[HSE06] C6H12N2O6P2Zn2 [P21/c], (10-1) surface, ending in H over half a plane of C, N and OH, from the bulk band edges: CBM depth below vacuum = 0.09 eV
[r²SCAN] hexagonal Ti₅Sn₃ [No. 193], (101̄0) surface, terminated by Sn over Ti: surface energy σ = 1.61 J/m2
[r²SCAN] defect chalcopyrite HgAl₂S₄, (100) surface, terminated by a half-occupied layer of S over a half-occupied layer of S and HgAl₂, from the bulk band edges: CBM depth below vacuum = 5.00 eV
[r²SCAN] BaUO4 [Pbcm], (001) surface, ending in half a plane of BaO over O: surface energy σ = 0.96 J/m2